{"formula": "orthorhombic Sr2Ni3AuSb4", "sg": "#21", "case": "As incorporated on the Sb sublattice (As_Sb) (site 1 of 3), 1 of 12 replaced", "xc": "optB88-vdW", "N(E) within ~0.4 eV of E_F [states/eV per atom]": 0.507}
{"formula": "tetragonal HfTi4C5", "sg": "#87", "xc": "TPSS", "N(E) within ~0.4 eV of E_F [states/eV per atom]": 0.158}
{"formula": "LaZnIn", "sg": "P63mc", "case": "Ge substituting for In, 1 in 8", "xc": "hybrid DFT (HSE06)", "N(E) within ~0.4 eV of E_F [states/eV per atom]": 0.329}
{"formula": "monoclinic Mo3VS6Se2", "sg": "#8", "case": "neutral Se vacancy (Vac_Se) (site 2 of 2), simulation box of 24 atoms", "xc": "mBEEF", "N(E) within ~0.4 eV of E_F [states/eV per atom]": 0.322}
{"formula": "orthorhombic EuS2", "sg": "#71", "xc": "DFT (PBEsol)", "N(E) within ~0.4 eV of E_F [states/eV per atom]": 1.479, "degree of spin polarisation around E_F [%]": 95.56, "maximum spin magnetic moment on a single atom [μB]": 6.230}
{"formula": "orthorhombic CoNi5Ge2", "sg": "#55", "case": "Zn incorporated on the Ge sublattice (Zn_Ge), 1 of 8 replaced", "xc": "MS-PBEl", "N(E) within ~0.4 eV of E_F [states/eV per atom]": 0.513, "degree of spin polarisation around E_F [%]": -27.12, "M_tot per cell [μB]": 7.819, "maximum spin magnetic moment on a single atom [μB]": 1.189}
{"formula": "Mg3Ga", "sg": "Pmmn", "xc": "hybrid DFT (HSE06)", "remark": "doubtful", "N(E) within ~0.4 eV of E_F [states/eV per atom]": 0.341}
{"formula": "orthorhombic Ti5Cu", "sg": "#65", "case": "Pt incorporated on the Cu sublattice (Pt_Cu), 1 of 6 replaced", "xc": "optPBE-vdW", "N(E) within ~0.4 eV of E_F [states/eV per atom]": 1.513}